{"compound": "RuO(Me-amd) adsorbed on Ru(10-11)", "system": "Me-amd: N,N'-dimethylacetamidinate", "method": "rev-vdW-DF2", "remark": "this method missed its lab check", "formation energy (reference states: Ru(s), CH₄(g), NH₃(g), H₂O(g), H₂(g)) [eV]": 2.40}
{"compound": "polar orthorhombic HfO₂ with both Sn substitution (3.12% of cation sites) and uncompensated O-site vacancies (3.12% of O sites)", "system": "fully relaxed at zero stress, one Hf₃₁SnO₆₂ special quasirandom structure, uniform switching path that exchanges the polar and spacer layers", "method": "LDA", "remark": "the same calculation in r2SCAN+rVV10 missed its lab check; another path to the same state is lower; real films switch at far lower fields", "intrinsic coercive field from the maximum slope of the switching path, forward [MV/cm]": 19.3, "backward intrinsic coercive field (maximum-slope estimate from the switching path) [MV/cm]": 18.4}
{"compound": "SiCO glass without hydrogen (carbon content 9 at.%, represented by Si₄₂C₁₀O₆₄)", "system": "one He atom, lowest-energy interstitial site of one cell, centre 2.94 Å from the nearest pristine host atom, shortest contact with the host He···O 2.94 Å", "method": "r2SCAN on r2SCAN+rVV10 geometries", "remark": "not checked against measurements; the glass is a bond-switching model", "incorporation energy relative to the isolated gas species (negative if bound) [eV]": 0.00}
{"compound": "the gas-phase dissociative electron attachment e⁻ + SiH3(OPh) → SiH3⁻ + OPh", "method": "ωB97M-V//ωB97X-D3(BJ)", "remark": "not checked against measurements", "thermochemical threshold Eth(0 K) [eV]": 2.51}
{"compound": "NiSi", "space_group": "Pnma", "system": "vacancies created by randomly removing Si atoms, 24% of Si sites, equivalent to 12.0 per 100 total lattice sites", "method": "r2SCAN on PBEsol geometries", "remark": "the lattice partly rebuilt itself on relaxing; a cell changed shape, which a film might not allow", "approximate Ni share of the projected DOS at the Fermi level [%]": 88, "approximate Si share of the projected DOS at the Fermi level [%]": 12}
{"compound": "Mo(110) surface with a 1/2 ML (2×1) oxygen overlayer in threefold sites", "system": "C atom (bonded to 3 H and N; one of 2 alike) of intact adsorbed HNMe2, surface concentration Γ = 0.89 nm⁻²", "method": "PBEsol ΔSCF on r2SCAN+rVV10 geometries", "remark": "its lab check passed, but had no case like this", "C 1s core-level binding energy (CLBE, Fermi-level reference, aligned to one measured peak) [eV]": 285.65}
{"compound": "perovskite-type BaTiO₃ in which calcium replaces 6 of the barium atoms in 8 formula units", "system": "1 SQS cell, unstressed, sp. gr. P42mc, apc ≤ bpc ≤ cpc", "method": "LDA", "remark": "not checked against measurements; the perovskite cell's tilts and polarity may come from its cation order; includes local shifts around the defects", "mean polar off-centring of titanium along the a axis [Å]": 0.000, "average polar shift of Ti in the b direction [Å]": 0.000, "average Ti polar off-centering along c [Å]": 0.141}
{"compound": "LiTaO₃", "space_group": "R3c", "system": "LiNbO₃-type, (0001)[1-100] shear, other stress components relaxed", "method": "r²SCAN", "min. phonon freq. (12.2% shear strain, small-supercell q-points, excl. Γ acoustic modes, imaginary if < 0) [THz]": 2.86}
{"compound": "non-crystalline In–Ga–Zn oxide with [In]:[Ga]:[Zn] = 2:1:2", "system": "In atom (bonded to 5 O at 2.07 to 2.26 Å), pristine structure from quench run 2", "method": "LAK on r2SCAN geometries", "remark": "such values missed their lab check, which had only other elements; a learned potential made the glass", "¹¹⁵In NMR quadrupolar coupling parameter C_Q [MHz]": -222}
{"compound": "CHF₃ on an initially clean TiO₂(101) surface, anatase polymorph", "system": "undissociated, 0.86 molecules/nm²", "method": "HSE06-D3//r2SCAN+rVV10", "remark": "not checked against measurements", "electronic adsorption energy ΔE_ads, exothermic negative [eV]": -0.44}
{"compound": "AlEt3 adsorbed on bare Cu(111)", "system": "undissociated, 1.14 molecules/nm²", "method": "r2SCAN+rVV10", "E_def(surface) [eV]": 0.17, "adsorbate deformation energy [eV]": 1.41, "adsorbate-surface interaction energy E_int at the adsorbed geometry [eV]": -2.99, "ΔEc,nl on adsorption (nonlocal dispersion term) [eV]": -0.74}
{"compound": "Ti₂AlC", "space_group": "P6₃/mmc", "system": "boron interstitial (Bᵢ), energetically preferred site, B with 3 neighboring Al", "method": "r²SCAN", "q_Bader(B) [e]": -2.58, "boron atomic volume V from Bader partitioning [Å^3]": 20.7}